Simulation summary

Q: What does PBE0@PBE give for InGaAlP3 in Imm2, No. 44 ((001)-plane biaxial strain: +3%)?
A: The computed band gap is 2.44 eV.

Q: What does SevenNet-0 (machine-learned potential) give for ordered Hg0.25Zn0.75S0.875Se0.125 in P3m1, No. 156 ((11-20)-plane biaxial strain: +2%)?
A: The energy relative to the unstrained cell is 5.508 meV/atom and the mean in-plane stress, positive in tension is 1.964 GPa.

Task: estimate the DFT-r2SCAN result for ordered Hf0.5Zr0.25Ti0.25O2 in R3m, No. 160 (under 8 GPa pressure).
Answer: lattice constant a 3.522 Å, lattice constant c 34.03 Å, density 8.505 g/cm³, mean distance to the nearest neighbour 2.112 Å, shortest distance from O to its first shell of neighbours 2.002 Å and longest distance from O to its first shell of neighbours 2.474 Å

Q: What does GFN1-xTB (tight binding) give for CSi9 in I-4m2, No. 119?
A: The bulk modulus is 103 GPa.